Calculated properties

| Formula | Space group | Functional | Result |
|---|---|---|---|
| BaSrN6Cl2 | Pm | GGA-PBEsol | G_Hill 21.33 GPa; Young's modulus (Voigt–Reuss–Hill average) 54.76 GPa; highest Γ-point phonon frequency of the simulation cell 2144 1/cm; alloy formation enthalpy from the P21/m parent compounds BaN3Cl and SrN3Cl 5.591 meV atom⁻¹; Poisson's ratio (Hill) 0.283; polycrystalline longitudinal sound velocity 4.441 km/s |
| MgWS4 | P2/c | GGA-PBEsol | G_Hill 17.81 GPa; Young's modulus (Voigt–Reuss–Hill average) 49.09 GPa; Poisson's ratio (Hill) 0.378; polycrystalline longitudinal sound velocity 4.419 km/s; isotropic aggregate VS 1.956 km/s; θD from the mean sound velocity 242.1 K |
| Ta2Ti3Ge | R-3m | MACE-MPA-0 (machine-learned potential) | G_Hill 43.02 GPa; Young's modulus (Voigt–Reuss–Hill average) 115.9 GPa; C11 159.4 GPa; C12 96.09 GPa; C13 108.2 GPa; C33 212.1 GPa |
| Cd2Zn2Se3Te | Pm | Stillinger-Weber (force field) | G_Hill 30.34 GPa; Young's modulus (Voigt–Reuss–Hill average) 77.94 GPa; Poisson's ratio (Hill) 0.284; polycrystalline longitudinal sound velocity 4.233 km/s; isotropic aggregate VS 2.324 km/s; θD from the mean sound velocity 258.4 K |